Simulation summary

- Bi2In2S5 (P-3m1): r2SCAN+rVV10 hyperbolic bandwidth 0.00 eV, CIE 1976 a,b chroma 3, lightness in CIE L*a*b* colour space 70, a* (redness/greenness) 2, yellowness (b*) 3, total solar absorptance of a smooth, flat surface 59 %
- Sb8S3 (R-3m): r2SCAN+rVV10 hyperbolic bandwidth 0.00 eV, CIE 1976 a,b chroma 2, lightness in CIE L*a*b* colour space 81, a* (redness/greenness) -2, yellowness (b*) -1, total solar absorptance of a smooth, flat surface 45 %
- UHfNb2C4 (R3m): r2SCAN hyperbolic bandwidth 0.00 eV, smallest principal value of ħω_p 3.83 eV, ratio of the second-largest to the largest principal plasma energy 1, luminous transmittance in daylight (200 nm film) 0.00 %, plasmonic FOM (−Re ε/Im ε) at 555 nm 0.00
- ThBiSb (P4/nmm): r2SCAN hyperbolic bandwidth 0.00 eV, CIE 1976 a,b chroma 7, lightness in CIE L*a*b* colour space 72, a* (redness/greenness) 3, yellowness (b*) -6, smallest principal value of ħω_p 2.64 eV
- La3Ni4 (Cmcm): r2SCAN+rVV10 hyperbolic bandwidth 0.00 eV, CIE 1976 a,b chroma 2, lightness in CIE L*a*b* colour space 80, a* (redness/greenness) 0.00, yellowness (b*) 2, smallest principal value of ħω_p 2.15 eV
- Sc3NiC4 (Immm): r2SCAN hyperbolic bandwidth 0.23 eV, CIE 1976 a,b chroma 7, lightness in CIE L*a*b* colour space 71, a* (redness/greenness) 2, yellowness (b*) 7, smallest principal value of ħω_p 1.61 eV
- Zr4N5 (C2/m): r2SCAN hyperbolic bandwidth 0.33 eV, CIE 1976 a,b chroma 17, lightness in CIE L*a*b* colour space 50, a* (redness/greenness) 7, yellowness (b*) -16, smallest principal value of ħω_p 1.75 eV
- γ-brass Cu5Zn8: r2SCAN hyperbolic bandwidth 0.00 eV, CIE 1976 a,b chroma 4, lightness in CIE L*a*b* colour space 85, a* (redness/greenness) 4, yellowness (b*) 0.0, smallest principal value of ħω_p 6.11 eV
- V2Fe3Si (I41/amd): r2SCAN hyperbolic bandwidth 0.00 eV, CIE 1976 a,b chroma 1, lightness in CIE L*a*b* colour space 79.5, a* (redness/greenness) 1, yellowness (b*) 0.0, smallest principal value of ħω_p 2.60 eV
- RbRhBi3 (P21/m): r2SCAN+rVV10 hyperbolic bandwidth 0.00 eV, CIE 1976 a,b chroma 1, lightness in CIE L*a*b* colour space 72, a* (redness/greenness) 1, yellowness (b*) 0.0, smallest principal value of ħω_p 1.25 eV
- AuZn2 (I4/mmm): r2SCAN hyperbolic bandwidth 0.00 eV, CIE 1976 a,b chroma 12, lightness in CIE L*a*b* colour space 86, a* (redness/greenness) 11, yellowness (b*) 4, smallest principal value of ħω_p 8.45 eV
- Hf2Zn3 (I4/mmm): r2SCAN hyperbolic bandwidth 0.00 eV, CIE 1976 a,b chroma 8, lightness in CIE L*a*b* colour space 77, a* (redness/greenness) 3, yellowness (b*) 7, smallest principal value of ħω_p 3.29 eV
- tetragonal pentamolybdenum trisilicide (I4/mcm): r2SCAN hyperbolic bandwidth 0.00 eV, CIE 1976 a,b chroma 4, lightness in CIE L*a*b* colour space 78, a* (redness/greenness) 2, yellowness (b*) -3, smallest principal value of ħω_p 3.27 eV
- Sr3ZnGa (Cmcm): r2SCAN+rVV10 hyperbolic bandwidth 0.00 eV, CIE 1976 a,b chroma 6, lightness in CIE L*a*b* colour space 82, a* (redness/greenness) 5, yellowness (b*) 3, smallest principal value of ħω_p 2.53 eV
- Na2MgTl (P63/mmc): r2SCAN hyperbolic bandwidth 0.00 eV, CIE 1976 a,b chroma 1, lightness in CIE L*a*b* colour space 80.6, a* (redness/greenness) -1, yellowness (b*) 0.0, smallest principal value of ħω_p 3.22 eV
- SmMnSi (P4/nmm): r2SCAN hyperbolic bandwidth 0.00 eV, CIE 1976 a,b chroma 4, lightness in CIE L*a*b* colour space 75, a* (redness/greenness) 1, yellowness (b*) 4, total solar absorptance of a smooth, flat surface 50 %
- HgTi3N2 (P63/mmc): r2SCAN hyperbolic bandwidth 0.00 eV, CIE 1976 a,b chroma 3, lightness in CIE L*a*b* colour space 79, a* (redness/greenness) 2, yellowness (b*) 2, smallest principal value of ħω_p 2.24 eV
- ErZnAl (P63/mmc): r2SCAN hyperbolic bandwidth 0.00 eV, CIE 1976 a,b chroma 12, lightness in CIE L*a*b* colour space 72.1, a* (redness/greenness) 8, yellowness (b*) 10, smallest principal value of ħω_p 4.46 eV
- CaTaB4 (Pbam): r2SCAN hyperbolic bandwidth 0.00 eV, CIE 1976 a,b chroma 2, lightness in CIE L*a*b* colour space 70, a* (redness/greenness) -2, yellowness (b*) 0.0, smallest principal value of ħω_p 2.18 eV
- μ-Nb6Fe7 (R-3m): r2SCAN hyperbolic bandwidth 0.00 eV, CIE 1976 a,b chroma 5, lightness in CIE L*a*b* colour space 83, a* (redness/greenness) -1, yellowness (b*) 5, smallest principal value of ħω_p 1.50 eV
- Ta2Nb2AuC3 (P63/mmc): r2SCAN hyperbolic bandwidth 0.00 eV, CIE 1976 a,b chroma 4, lightness in CIE L*a*b* colour space 80, a* (redness/greenness) 1, yellowness (b*) 4, smallest principal value of ħω_p 2.43 eV
- Ni8AlSi2 (Immm): r2SCAN hyperbolic bandwidth 0.00 eV, CIE 1976 a,b chroma 12, lightness in CIE L*a*b* colour space 83.8, a* (redness/greenness) -2, yellowness (b*) 12, smallest principal value of ħω_p 3.07 eV
- HfTaB2 (Amm2): r2SCAN hyperbolic bandwidth 0.19 eV, CIE 1976 a,b chroma 7, lightness in CIE L*a*b* colour space 74.9, a* (redness/greenness) 0.00, yellowness (b*) 7, smallest principal value of ħω_p 3.65 eV
- Nb2Cr2C3 (C2/m): r2SCAN hyperbolic bandwidth 0.00 eV, CIE 1976 a,b chroma 3, lightness in CIE L*a*b* colour space 77, a* (redness/greenness) 0.00, yellowness (b*) 3, smallest principal value of ħω_p 2.59 eV
- BaPd4Ga6 (P-6m2): r2SCAN hyperbolic bandwidth 0.00 eV, CIE 1976 a,b chroma 12, lightness in CIE L*a*b* colour space 86, a* (redness/greenness) -1, yellowness (b*) 12, smallest principal value of ħω_p 4.00 eV
- K2Ag5In4 (Fmmm): r2SCAN hyperbolic bandwidth 0.00 eV, CIE 1976 a,b chroma 0.0, lightness in CIE L*a*b* colour space 83, a* (redness/greenness) 0.00, yellowness (b*) 0.0, smallest principal value of ħω_p 3.65 eV
- NbMo5 (Cmmm): r2SCAN+rVV10 hyperbolic bandwidth 0.00 eV, CIE 1976 a,b chroma 1, lightness in CIE L*a*b* colour space 82, a* (redness/greenness) 1, yellowness (b*) -1, smallest principal value of ħω_p 7.45 eV
- HfMnGe (Pnma): r2SCAN hyperbolic bandwidth 0.00 eV, CIE 1976 a,b chroma 1, lightness in CIE L*a*b* colour space 75, a* (redness/greenness) 1, yellowness (b*) 0.0, total solar absorptance of a smooth, flat surface 48 %
- Bi5Ga2O12 (C2/m): r2SCAN hyperbolic bandwidth 0.00 eV, CIE 1976 a,b chroma 12, lightness in CIE L*a*b* colour space 55, a* (redness/greenness) -3, yellowness (b*) 11, smallest principal value of ħω_p 0.57 eV
- La5Sn2Bi2 (Cmce): r2SCAN hyperbolic bandwidth 0.00 eV, CIE 1976 a,b chroma 2, lightness in CIE L*a*b* colour space 70, a* (redness/greenness) -2, yellowness (b*) -1, smallest principal value of ħω_p 1.24 eV
- HfGe (Pnma): r2SCAN+rVV10 hyperbolic bandwidth 0.00 eV, CIE 1976 a,b chroma 4, lightness in CIE L*a*b* colour space 76, a* (redness/greenness) 1, yellowness (b*) 4, smallest principal value of ħω_p 2.56 eV
- Y4ZnTe3 (Cmmm): r2SCAN+rVV10 hyperbolic bandwidth 0.00 eV, CIE 1976 a,b chroma 7, lightness in CIE L*a*b* colour space 61, a* (redness/greenness) 6, yellowness (b*) 3, smallest principal value of ħω_p 2.23 eV